DFT results

| Crystal | Symmetry | System | Functional | Isotropic surface stress f (tensile positive) [N/m] |
|---|---|---|---|---|
| LaFe₂Al₈(1 0 0) surface | Pbam | terminated by Al over 2 Al | r²SCAN | 1.2 |